Compound & Space group & Functional & Result \\
\hline
CrMoO$_3$ & R$\bar{3}$, #148 & r²SCAN+U & field gradient Vzz (Cr) 0.34 ×10²¹ V/m²; field gradient's asymmetry (Cr) 0.00; quadrupole coupling size (Cr) 1.23 MHz; highest NQR line (Cr) 0.614 MHz; field gradient Vzz (Mo) -2.11 ×10²¹ V/m²; field gradient's asymmetry (Mo) 0.00 \\
monoclinic Cu$_2$SiS$_3$ & - & r²SCAN & field gradient Vzz (Si) -3.76 ×10²¹ V/m²; field gradient's asymmetry (Si) 0.45 \\
TlIn$_5$I$_6$ & C2/m, #12 & r²SCAN+rVV10 & field gradient Vzz (Tl) -0.24 ×10²¹ V/m²; field gradient's asymmetry (Tl) 0.13 \\
AlMoO(PO$_4$)$_2$ & P4/ncc, #130 & r²SCAN+U & field gradient Vzz (Al) -0.045 ×10²¹ V/m²; field gradient's asymmetry (Al) 0.00; quadrupole coupling size (Al) 0.161 MHz; highest NQR line (Al) 0.048 MHz; field gradient Vzz (Mo) 21.7 ×10²¹ V/m²; field gradient's asymmetry (Mo) 0.00 \\
V$_6$Au & R$\bar{3}$, #148 & r²SCAN & field gradient Vzz (V) 3.64 ×10²¹ V/m²; field gradient's asymmetry (V) 0.26; quadrupole coupling size (V) 4.58 MHz; highest NQR line (V) 0.975 MHz \\
K$_2$AuBr$_2$Cl$_2$ & Fmmm, #69 & r²SCAN+rVV10 & field gradient Vzz (K) 0.44 ×10²¹ V/m²; field gradient's asymmetry (K) 0.00; quadrupole coupling size (K) 0.641 MHz; highest NQR line (K) 0.321 MHz; field gradient Vzz (Br) 35.7 ×10²¹ V/m²; field gradient's asymmetry (Br) 0.03 \\
Ag$_3$InF$_7$ & Cm, #8 & r²SCAN & field gradient Vzz (In) 3.76 ×10²¹ V/m²; field gradient's asymmetry (In) 0.91; quadrupole coupling size (In) 70.2 MHz; highest NQR line (In) 10.9 MHz \\
MgCrB$_{14}$ & Imma, #74 & r²SCAN & field gradient Vzz (Mg) 1.58 ×10²¹ V/m²; field gradient's asymmetry (Mg) 0.81; quadrupole coupling size (Mg) 7.61 MHz; highest NQR line (Mg) 2.08 MHz; field gradient Vzz (Cr) -5.52 ×10²¹ V/m²; field gradient's asymmetry (Cr) 0.28 \\